MgHg3Te4 in R3m, (11-20) surface, 6.9 Å film by PBEsol+D3(BJ) (remark: doubtful: it includes the strain energy of another functional's geometry) -> surface energy 0.5 J/m2
AlGa₂Zr(100) surface in I4̄m2, #119, film thickness 7.7 Å by HISS (remark: doubtful: it includes the strain energy of another functional's geometry) -> surface energy 1.8 J/m2